PET-MAD-S 1.6 (machine-learned potential) predicts that Ba2PbGeF12 in C2/m (-4.5% uniaxial deformation along [010], cell otherwise fixed) has an E_strain of 10.20 meV/atom and a uniaxial normal stress (compression negative) of -5.373 GPa. r²SCAN predicts that LiAuSb in P4/nmm ((100) biaxial strain, ε = -1%) has a lattice constant c of 6.095 angstrom, a mass density of 8.155 g cm⁻³, a mean nearest-neighbour distance of 2.776 angstrom, a distance from lithium to the closest atom in its first coordination shell of 2.801 angstrom, a d_max from Li to its first coordination shell of 3.300 angstrom and a strain component in the direction normal to (100) of 0.864 %. GGA-PBEsol gives FeCoPdCu in Pmmm a DOS within ~0.2 eV of EF of 0.814 states/eV per atom, a mean Fermi velocity ⟨vF⟩ of 3.007 10⁵ m/s, a spin polarisation of the electronic states near the Fermi level of -64.46 % and a largest on-site spin moment of 2.885 μB. MACE-MPA-0 (machine-learned potential) predicts that ScIn2GaO6 in R3 ((0001) biaxial strain, ε = -3%) has a V/N of 12 Å3/atom. PBEsol+D3(BJ) predicts that wurtzite LiF in P63mc ((0001) biaxial strain, ε = -1%) has a calculated minimum vertical band gap of 7.599 eV. When unstrained LiF (Fm-3m) is measured, the band gap is 14.2 eV (single crystal, direct). DFT-LDA gives ordered InOCl0.5Br0.5 in Pmm2 an isotropic shear modulus μ (Hill approximation) of 23.51 GPa and a Young's modulus (Voigt–Reuss–Hill average) of 58.85 GPa. SevenNet-0 (machine-learned potential) gives NbNCl in Pmn21 a V/N of 23 Å3/atom. GGA-PBEsol predicts that Cu2AlGaO4 in P-3m1 has a C33 of 545.9 GPa, a C44 of 34.26 GPa, a VRH Poisson's ratio of 0.322, a polycrystalline longitudinal sound velocity of 6.892 km s⁻¹, a transverse elastic wave velocity in the polycrystal of 3.529 km s⁻¹ and a Debye temperature ΘD from the average sound velocity of 539.2 K. GGA-PBEsol gives Pb3ZrTi2O9 in P4mm (under biaxial strain of +2% in the (001) plane, other dimensions fixed) a calculated minimum vertical band gap of 2.003 eV. GGA-PBE predicts that KTl2Bi in Fm-3m has a calculated E_gap of 0.0 eV. GGA-PBE gives Ce2ScLuO6 in P3m1 a ΔHf of -3.3 eV/atom. MACE-MPA-0 (machine-learned potential) predicts that Ga2Al3P4As in R3m has a ΔHf of -0.5 eV/atom.